First-principles data

| crystal | space group | case | experiment | theory | remark | result |
|---|---|---|---|---|---|---|
| orthorhombic ordered Ge0.5Si0.5O2 | Cmmm | - | - | HSE03 | - | calculated largest energy gap near the Fermi level 4.962 eV; calculated electronic gap between occupied and empty levels 4.962 eV |
| Si3C | R3m | (11-20) surface, 9.9 Å film | - | WC | - | γ_surf 1.02 J/m2 |
| hcp cobalt metal(0001) surface | - | 18.1 Å thick layer | Co (β (HCP), P63/mmc): mean surface energy 2.1 J/m² | PBEsol | doubtful: it includes the strain energy of another functional's geometry | γ_surf 2.52 J/m2 |
| trigonal Hg6S3Se2Te | P3m1 | P substituting for S (P_S) (site 3 of 3), 8.33% P-doped | - | PBE | - | lattice parameter a 4.363 Å; c 21.65 Å; average bond length at the dopant site (4 nearest neighbors) 2.491 Å; relative change in volume per atom -0.281 % |
| Si5C3Ge2 | C2 | (100) surface, 15.3 Å film | - | LAK | - | ionisation energy 4.83 eV |
| NiAs-type molybdenum mononitride(10-10) surface | P63/mmc | 10.0 Å thick layer | - | PBEsol | - | density of states within about 0.2 eV of the Fermi energy 0.743 states/eV per atom |
| antiferrodistortive strontium titanium oxide | - | neutral O vacancy (V_O) (4-fold site), 40-atom simulation cell | - | r2SCAN | doubtful: the moment doesn't fit the electron count, so bands are partly filled on this k-mesh | net spin magnetization integrated over the cell 1.576 μ_B; largest local magnetic moment (spin contribution) 0.162 μ_B |
| Si5GeN8 | Pm | - | - | PBEsol+D3 | doubtful: it includes the strain energy of another functional's geometry | ΔE_mix vs. P63/m Si3N4 and P63/m Ge3N4 12.39 meV atom⁻¹ |